Simulation summary

Formula; Space group; System; Method; Remark; Result
87R-SiC; R3m; -1.2% biaxial strain in the (11-20) plane; GGA-PBEsol; -; "E(ε) − E(0) 5.154 meV atom⁻¹; mean in-plane stress σ∥ (positive = tensile) -6.747 GPa"
C6H6N4O2; #2; biaxially strained by +2% in the (100) plane; SevenNet-0+D3(BJ) (machine-learned potential); -; "E(ε) − E(0) 0.599 meV atom⁻¹; mean in-plane stress σ∥ (positive = tensile) 0.519 GPa"
SC16 GaAs; Pa-3; -4.5% uniaxial strain along [111], other dimensions held; GFN1-xTB (tight binding); -; "E(ε) − E(0) 15.26 meV atom⁻¹; applied uniaxial stress (σ > 0 for tension) -5.105 GPa"
HfTi3Se8; C2/m; -0.75% biaxial strain in the (001) plane; PET-MAD-S 1.6 (machine-learned potential); -; "E(ε) − E(0) 0.664 meV atom⁻¹; mean in-plane stress σ∥ (positive = tensile) -0.649 GPa"
Sr3Ta2O8; R-3m; -2% uniaxial strain along [1-100]; MACE-MPA-0 (machine-learned potential); doubtful: the cells may differ in a second way, such as a distortion that only some of them made, so their differences needn't come from the stated change; "E(ε) − E(0) 0.445 meV atom⁻¹; applied uniaxial stress (σ > 0 for tension) -1.732 GPa"
Cl6MgZn2; #12; biaxially strained by -1.5% in the (001) plane; r2SCAN+rVV10; -; "E(ε) − E(0) 1.763 meV atom⁻¹; mean in-plane stress σ∥ (positive = tensile) -0.888 GPa"
GePbTe6; #123; biaxially strained by +0.8% in the (110) plane; r²SCAN; doubtful; E(ε) − E(0) 0.538 meV atom⁻¹
Al3C2NTi9; #164; biaxially strained by -1.2% in the (10-10) plane; MACE-MPA-0 (machine-learned potential); -; "E(ε) − E(0) 3.837 meV atom⁻¹; mean in-plane stress σ∥ (positive = tensile) -3.663 GPa"
Co2FeHf3; #164; [11-20]–[1-100] shear strain: +6.75%; MACE-MPA-0 (machine-learned potential); -; "E(ε) − E(0) 13.90 meV atom⁻¹; shear stress 4.214 GPa"
NY5; #166; -0.75% [1-100] uniaxial strain; PET-OMAD-S (machine-learned potential); -; "E(ε) − E(0) 0.409 meV atom⁻¹; applied uniaxial stress (σ > 0 for tension) -0.695 GPa"
Fe2Co2Pd3; R3m; +2.4% biaxial strain in the (0001) plane, other dimensions held; MACE-MPA-0 (machine-learned potential); -; "E(ε) − E(0) 15.20 meV atom⁻¹; mean in-plane stress σ∥ (positive = tensile) 7.027 GPa"
zinc indium selenide (ZnIn2Se4); #160; +3% biaxial (0001) strain at constant perpendicular cell length; SevenNet-0+D3(BJ) (machine-learned potential); -; "E(ε) − E(0) 13.53 meV atom⁻¹; mean in-plane stress σ∥ (positive = tensile) 2.618 GPa"